{"compound": "monoclinic zirconium titanate", "space_group": "P2/c", "system": "(11-1) facet", "method": "r2SCAN+rVV10", "surface energy [J/m²]": 0.89}
{"compound": "monoclinic Pd2GaSi", "space_group": "P21", "system": "(011) facet", "method": "r²SCAN", "surface energy [J/m²]": 0.94}
{"compound": "Y7Ga16Sb", "space_group": "P6/mmm", "system": "(11-20) surface", "method": "r²SCAN", "surface energy [J/m²]": 1.11}
{"compound": "Nb3S4", "space_group": "P63/m", "system": "(21-30) surface", "method": "r²SCAN", "surface energy [J/m²]": 0.93}
{"compound": "orthorhombic manganese disilicide", "space_group": "Cmce", "system": "(101) facet", "method": "r²SCAN", "surface energy [J/m²]": 1.72}
{"compound": "tetragonal BaSc4Ir3Cu", "space_group": "P4/nmm", "system": "(001) facet", "method": "r²SCAN", "surface energy [J/m²]": 0.17}
{"compound": "orthorhombic PtGa3", "space_group": "Cmcm", "system": "(010) facet", "method": "r²SCAN", "remark": "perhaps lowered by a distortion", "surface energy [J/m²]": 0.65}
{"compound": "Sc3Ni", "space_group": "Pnma", "system": "(301) surface, no spin", "method": "r²SCAN", "surface energy [J/m²]": 1.43}
{"compound": "trigonal Ge2NbF9", "space_group": "P-3c1", "system": "(01-13) facet", "method": "r2SCAN+rVV10", "remark": "perhaps lowered by a distortion", "surface energy [J/m²]": 0.25}
{"compound": "NiZr2N2Se2", "space_group": "R-3m", "system": "(10-14) surface", "method": "r²SCAN", "surface energy [J/m²]": 1.05}
{"compound": "rhombohedral Li3Y5Te8", "space_group": "R-3m", "system": "(01-12) facet", "method": "r2SCAN+rVV10", "surface energy [J/m²]": 0.51}
{"compound": "Sc2W5B7", "space_group": "Cmcm", "system": "(117) surface", "method": "r²SCAN", "surface energy [J/m²]": 2.71}